K2PaWO6 (Fm-3m)
functional: r²SCAN
reflectivity at 450 nm: 10 %
reflectivity at 550 nm: 8 %
reflectivity at 633 nm: 6 %
reflectivity at 650 nm: 7 %

tetragonal Ir₂CuO₆ (#136)
functional: HSE06
magnitude of the largest Cu magnetic moment within atomic spheres: 0.83 μB
magnitude of the largest Ir magnetic moment within atomic spheres: 0.72 μB
magnitude of the largest O magnetic moment within atomic spheres: 0.26 μB

CrNiRh (Imm2)
functional: r²SCAN
magnitude of the Ni quadrupole coupling constant: 3.33 MHz
position of the highest-frequency peak in the nickel NQR spectrum: 1.73 MHz
V_zz(Rh): 3.71 ×10²¹ V/m²
EFG asymmetry parameter η at the Rh site: 0.59

monoclinic Ir₃Fe (#12)
functional: r²SCAN
DOS at E_F with SOC: 0.67 per eV per atom
E_coh with spin-orbit coupling: 6.04 eV atom⁻¹